Calculated properties

crystal, space group, case, functional, result
calcium zinc oxysulfide, P63mc, "zinc vacancy, in the growth that favours it most", r2SCAN with HSE06 band edges, formation energy in the +4 charge state with the Fermi level at the valence band maximum 1.11 eV; formation energy in the +3 charge state with the Fermi level at the valence band maximum 1.18 eV; formation energy in the +2 charge state with the Fermi level at the valence band maximum 1.49 eV; formation energy in the +1 charge state with the Fermi level at the valence band maximum 2.60 eV; formation energy in the 0 charge state with the Fermi level at the valence band maximum 3.04 eV; formation energy in the -1 charge state with the Fermi level at the valence band maximum 4.15 eV
TaAg3O4, C2/c, "neutral tantalum vacancy, Ta-rich", r2SCAN, formation energy without structural relaxation 15.78 eV; change in total magnetic moment 1 μB
BaAu2S2, I41/amd, "(103) surface, ending in half a plane of Au over S, from the bulk band edges", HSE06, ionization potential (IP) 5.31 eV
PtSm2BaO5, P4/mbm, zirconium at the samarium position, r2SCAN with HSE06 band edges, "zero-phonon transition energy for hole capture by the q = 0 defect 2.62 eV; lattice relaxation energy for hole capture by the 0 charge state 1.18 eV; average vibrational quantum for hole capture by a center of charge 0 66 meV; lower bound to the Huang-Rhys S factor for hole capture at a centre in charge state 0 18.0; classical energy barrier for hole capture by multiphonon emission at charge 0 0.44 eV; free-to-bound emission peak (radiative hole capture, initial q = 0) 1.44 eV"
Ba2LaCo2TaO8, P4/mmm, -, r2SCAN, Ta–O nearest-neighbor distance 1.96 Å; Co–O nearest-neighbor distance 2.02 Å; La–O nearest-neighbor distance 2.54 Å; Ba–O nearest-neighbor distance 2.86 Å
ordered Mg0.5Cd0.5Te0.75Se0.25, C2, "(101) face, Mg2Cd2Te3Se termination above Mg2Cd2Te3Se, from the bulk band edges", HSE06, electron affinity χ 3.81 eV
Ti2La2SiO9, C2/m, "titanium vacancy, site 4g at 0 0.24 0", r2SCAN with HSE06 band edges, no. of unpaired e⁻ (charge +3) 1; no. of unpaired e⁻ (charge +2) 0.00; no. of unpaired e⁻ (charge +1) 1; no. of unpaired e⁻ (charge -1) 1; no. of unpaired e⁻ (charge -2) 0.00; no. of unpaired e⁻ (charge -3) 1
MnZnBaF6, P312, "(10-10) face, 2 F termination above Mn and, on the other side, 2 F termination above Zn", r2SCAN+U, surface energy averaged over both terminations 0.63 J/m2; half the trace of the mean surface stress tensor (tensile positive) 0.2 N/m